compound  space group  case  method  remark  result
HfO2 (polar orthorhombic Pca2₁) doped with Mg on 3.12% of the cation sublattice and charge-balanced by vacancies on 1.56% of O sites  -  (001) film with ε_xx = ε_yy = +2% in the film plane, one Hf31MgO63 SQS supercell, homogeneous reversal, former spacer layers carrying the polarization afterwards and former polar layers acting as spacers  GGA-PBEsol  not checked against measurements  polarisation switching barrier 16.8 meV per formula unit; total energy change on polarization reversal with the dopant configuration frozen 11.9 meV per formula unit; half the switched polarization along c 44.4 μC cm⁻²
diffusion of titanium along the Σ3 (111)[1-10] symmetrical tilt grain boundary in face-centered cubic rhodium  -  -  RPBE  the same calculation in r2SCAN missed its lab check  E_m of the Ti–vacancy complex on Rh sites, ∥ [1-10] 1.67 eV; E_m of the Ti–vacancy complex on Rh sites, ∥ [11-2] 1.67 eV
alpha-Al2O3  R-3c  Zn on Al's site next to a vacancy of Al, charge -1, spin 3/2, about C1 symmetry, nucleus: O with 2 Al at 1.85 to 1.91 Å and 1 Zn at 2.14 Å, 3.12 Å from the atom with the most spin  PBEsol on HSE06 geometries  the ground state is unsure  isotropic ¹⁷O hyperfine constant A_iso -9.76 MHz; ¹⁷O dipolar hyperfine coupling T (A∥ = a_iso + 2T) -24.4 MHz; e²qQ/h for ¹⁷O -8.42 MHz; Voronoi spin population of the atom 0.632 electrons
hydroxylated monoclinic HfO2(001), with 7.6 bridging OH per nm², then modified (OH replaced by Cl: 0.9 per nm²)  -  recoil ejection of HfCl from the surface, whole HfCl group kicked away from the surface along its normal, ligands shared with neighbours included, 5 Hf-O and 1 Cl-Hf surface bonds, Hf 1.80 Å below the topmost atom, 1.06 nm² slab cell at 0 K  r2SCAN+rVV10 on r2SCAN geometries  not checked against measurements  E_removal (neutral HfCl to infinite separation, unrelaxed) 20.57 eV
GaAs(110) whose top Ga and As atoms carry one OH and one H respectively  -  etch step *Ga + *AsH2 + HBr(g) → *Ga-Br + AsH3(g) (HBr turning AsH2 into AsH3; once the site has reacted with 1 HBr), 1.35 nm^2 surface supercell  r2SCAN+rVV10  not checked against measurements; the surface is metastable, as it has a lower form  reaction energy at infinite separation of both reactants and products -0.35 eV
Q³ α-cristobalite SiO2(101) surface (4.9 SiOH nm⁻²)  -  band of the Si-O stretch of OH bonded to Hf and Si (one mode per cell) at the reacting site after the step O-HfCl3* + O → O-HfOCl2* + Cl (earlier: HfCl4 binds at O-H and loses Cl as HCl), supercell cross-section 1.6 nm²  r2SCAN+rVV10  the product may have lower forms  mean bond distance of the stretching bonds 1.684 Å; Cartesian interatomic force constant along the bond 17.4 eV/Å²
amorphous mixed oxide of indium, gallium and zinc in the atomic proportions 2:1:3  -  O atom (bonded to 3 In; 3.31 Å from the defect) at an O vacancy (charge +2; the missing O was bonded to 2 In and 2 Zn; nearest metals In at 2.4 Å, In at 2.4 Å, Zn at 2.6 Å, Zn at 3.4 Å and Zn at 3.5 Å)  r²SCAN  such values missed their lab check; a learned potential made the glass  ¹⁷O QCC (C_Q) 6.04 MHz; EFG asymmetry parameter η 0.80
monoclinic ZrO2  P2_1/c  Ga substitutional on Zr (Ga_Zr), charge +1, spin 1, about C1 symmetry, nucleus: O with 1 Ga at 1.89 Å and 2 Zr at 2.14 to 2.15 Å, 2.62 Å from the atom with the most spin  r2SCAN on HSE06 geometries  a lower, rearranged state exists; in a test radical the isotropic part was over 25% off the all-electron value  isotropic ¹⁷O hyperfine constant A_iso -9.60 MHz; ¹⁷O dipolar hyperfine coupling T (A∥ = a_iso + 2T) 4.74 MHz
(NH2 + H)/AlN(10-10) at full coverage (one NH2 atop each surface Al, one H atop each surface N)  -  band of the antisymmetric N-H stretch of hydrogen-bonded NH2 bonded to Al and Hf (one mode per cell) at the reacting site after the step N-H* + N-Hf(NH2)3* → (N)2Hf(NH2)2* + NH3 (earlier: HfCl4 binds at N-H and loses Cl as HCl, then NH3 replaces the grafted group's Cl with NH2, releasing HCl (three times)), supercell cross-section 0.9 nm²  rev-vdW-DF2  the product may have lower forms  wave number (harmonic) 3271 cm-1
solid Gd(C13H28N3)(C5H5)2 (C13H28N3 has SMILES CC(C)N=C([N-]C(C)C)N(C(C)C)C(C)C)  -  molecular crystal, space group P21/c, 4 formula units per primitive cell, hypothetical packing copied from the Y analogue  r2SCAN-D4//rev-vdW-DF2  the same calculation in rev-vdW-DF2 missed its lab check on differences between like compounds  vibrationless sublimation energy Δ_subE at 0 K 123.9 kJ mol⁻¹; subl. enthalpy (298 K, ΔE_static − 2RT approximation) 118.9 kJ mol⁻¹; van der Waals (D4) contribution to the static-lattice sublimation energy 85.5 kJ mol⁻¹
cathodic half-reaction [WO2F2(OH)2]²⁻ + e⁻ → [WO2F2(OH)2]³⁻ in aqueous medium  -  -  r2SCAN-D4/SMD//B3LYP-D4 with 12 explicit outer waters  the method's mean absolute error on like measurements is 0.30 V; a structure keeps a stray imaginary mode  E° vs SHE -1.71 V
monoclinic Ga2O3  -  Fe substitutional on Ga neighboring a Ge substitutional on Ga (Fe_Ga–Ge_Ga), charge 0, spin 2, on the Ga site with 4 O at a mean 1.84 Å and the Ga site with 6 O at a mean 2.00 Å, about C1 symmetry, nucleus: O with 3 Ga at 1.85 to 2.06 Å and 1 Fe at 2.09 Å, 2.09 Å from the atom with the most spin, mean of 2 alike  HSE06  -  ¹⁷O HFC principal value A_ii (lowest in magnitude) -7.46 MHz; intermediate-magnitude principal value of the ¹⁷O hyperfine tensor -7.79 MHz; principal component of A(¹⁷O) with the largest absolute value -13.0 MHz; core-polarization contribution to the ¹⁷O isotropic hyperfine coupling constant 1.00 MHz
GaP  -  Ti substitutional on Ga (Ti_Ga), N↑ − N↓ equivalent to 0 μB at q = +1 and 1 μB at q = 0  DD-r2SCAN  such values missed their lab check  PL FWHM (0 K, electron capture, initial charge +1) 0.16 eV; free-to-bound emission linewidth at 0 K (hole capture in charge state 0) 0.16 eV
3C-SiC  -  Al substitutional on Si neighboring an O substitutional on C (Al_Si–O_C), most favourable atomic arrangement for each defect charge  HSE06  not checked against measurements  algebraically smallest eigenvalue of P_ij, the elastic dipole tensor, in the +1 charge state with E_F at the valence-band edge (positive if the crystal expands) 1.1 eV; middle of the three eigenvalues of the elastic dipole P, charge state q = +1, Fermi level pinned at the VBM, P > 0 for expansion 1.7 eV; elastic dipole tensor, max. principal value (q = +1, E_F at VBM, > 0 for expansion) 1.7 eV
aqueous cleavage of the Si-P bond of SiH2(OH)-PH2 (a cluster model of phosphorus-doped silicon) by water (helped by NH3)  -  with 3 extra explicit water molecules and 1 M etchant, via an associative route  ωB97M-V/SMD//B3LYP-D4  this method missed its lab check  electronic energy change on forming the reactant complex from the isolated reactants -41.6 kJ mol⁻¹; electronic energy ΔE of transition state 1 (hydrogen transfer and Si–O bond formation) referenced to the free reactants -4.9 kJ mol⁻¹; ΔE_elec of the first intermediate (adduct) vs. separated reactants -28.7 kJ mol⁻¹; electronic energy change from the isolated reactants to transition state 2 (Si-P bond dissociation) -20.5 kJ mol⁻¹; INT2 electronic energy relative to infinitely separated reactants (bond broken, new substituent on the central atom) -46.3 kJ mol⁻¹; TS3 electronic energy (H transfer, vs. free reactants) -28.0 kJ mol⁻¹
hexagonal GeO2  -  Hf substitutional on Ge neighboring an O-site vacancy (Hf_Ge–V_O), most favourable atomic arrangement for each defect charge  HSE06  the pair may not be bound; energies and stresses disagree on it; its two charges lie on unlike sites or axes; not checked against measurements  pressure dependence of the (+2/0) level above E_V, d(E_T − E_V)/dP 20 meV/GPa; pressure dependence of the (+2/0) level depth below E_C, d(E_C − E_T)/dP 36 meV/GPa
InAs  -  Mo substitutional on In (Mo_In), charge state +1, 2 unpaired electrons, free-carrier scattering neglected, defect concentration 1 × 10²⁰ cm⁻³  HSE06 (partly with r2SCAN force constants) + T-matrix and Boltzmann transport  the same calculation in r2SCAN missed its lab check on dopants that give free carriers; leaves out scattering by the defect's spin or reorientation  phonon thermal conductivity at 300 K with the defect's mass mismatch but unchanged force constants 26.6 W/(m·K)
rutile TiO2  P42/mnm  Sc on Ti's site, charge -1, atom: O with 2 Ti at 1.90 to 1.91 Å and 1 Sc at 2.07 Å, 2.1 Å from the defect  r2SCAN ΔSCF  such values missed their lab check  O 1s core-level shift relative to the perfect crystal -0.13 eV; initial-state O 1s binding-energy shift with respect to the pristine crystal -0.23 eV; final-state term of the O 1s CLS (referenced to the defect-free bulk) 0.10 eV
gas-phase dissociative ionization e⁻ + Mo(CO)5(NMe3) → Mo(CO)5 + NMe3⁺ + 2 e⁻  -  -  PBE0-D3(BJ)//ωB97X-D3(BJ)  not checked against measurements  thermodynamic threshold (T = 0 K) 8.86 eV
a Si dangling bond (backed by one Ge, one O and one Si) near the interface of HfO2/SiO2 on Si0.5Ge0.5(001) strained to Si  -  0.7 Å into the Si0.5Ge0.5 from interface 1, the upper (001) face of Si0.5Ge0.5 against SiO2, total charge 0, reaction: Si• + HCl → Si-Cl + H  r²SCAN  one path at one site in one model; not checked against measurements  ΔE_rxn (separated reactants → separated products) 0.62 eV
Ir(111) (clean)  -  band of the C-H stretch of CH3 bonded to N (the lower in wavenumber of 2 such; 2 modes per cell) at the reacting site before the step SiMe3* → SiMe2* + Me* (earlier: SiMe3(NMe2) dissociates at its bond to NMe2), supercell cross-section 1.0 nm²  GGA-PBEsol  not checked against measurements  infrared intensity I_⊥ (per cell, field perpendicular to the surface plane) 3.8 km/mol
TiB2  P6/mmm  In substitutional on B (In_B), rich limits from the elemental reference phases or the onset of spontaneous vacancy formation, neglecting secondary compound phases  RPBE on r2SCAN geometries  not checked against measurements; may not be converged with the cell's size  defect formation energy of dissolved In, Ti-rich chemical potentials, bulk In reference 7.10 eV; defect formation energy of dissolved In, B-rich chemical potentials, bulk In reference 8.65 eV
isolated Ir adatom at the A-type step (square microfacet) of Os(0001)  -  -  transition-state theory on PBEsol with r2SCAN+rVV10's prefactor  the same calculation in r2SCAN+rVV10 missed its lab check on barriers; the prefactor is assumed, and may be tenfold off  step-edge exchange rate per path for adatom descent at 25 °C 4.4e-06 s⁻¹; step-edge exchange rate per path for adatom descent at 100 °C 0.017 s⁻¹; step-edge exchange rate per path for adatom descent at 250 °C 210 s⁻¹; step-edge exchange rate per path for adatom descent at 400 °C 38000 s⁻¹
a single Si adatom on Ta(100)  -  -  transition-state theory on r2SCAN+rVV10  this method missed its lab check on barriers; the prefactor is assumed, and may be tenfold off  exchange rate per path with a surface atom at 25 °C 2e-31 s⁻¹; exchange rate per path with a surface atom at 100 °C 1.2e-22 s⁻¹; exchange rate per path with a surface atom at 250 °C 1.1e-12 s⁻¹; exchange rate per path with a surface atom at 400 °C 3.9e-07 s⁻¹